At the r2SCAN meta-GGA level, Y2OsTl (space group P4/mmm) shows a net moment of 0.00 μB per atom.
According to r2SCAN+rVV10, monoclinic CdV$_{2}$O$_{5}$Cl$_{2}$ (space group C2/m, #12) has a shear modulus of 25 GPa and a Young's modulus of 65 GPa.
At the r2SCAN0 level, tetragonal Sr$_{3}$Sc$_{2}$O$_{5}$Cl$_{2}$ (space group I4/mmm, #139) shows a theoretical band gap of 6.98 eV.
At the r2SCAN+U level, monoclinic BaFeF$_{6}$ (space group C2/m, #12) shows a density of 4.55 g/cm³ and an energy above competing phases of -47 meV/atom.
At the r2SCAN meta-GGA level, Ca2IrN2 (space group I4/mmm) shows a volume of 16.1 Å³ per atom.
According to r2SCAN+U+rVV10, rhombohedral RuMoCl$_{6}$ (space group R32, #155) has a net moment of 0.25 μB per atom.
According to r2SCAN meta-GGA, monoclinic MgReO$_{4}$ (space group P2/c, #13) has a density of 6.98 g/cm³, an energy above competing phases of 42 meV/atom, a cohesive energy of 5.58 eV/atom and a states at Fermi level of 0.34 per eV per atom.
At the r2SCAN meta-GGA level, monoclinic Li$_{2}$Mn$_{2}$Tl$_{13}$O$_{3}$ (space group C2/m, #12) shows a net moment of 0.00 μB per atom.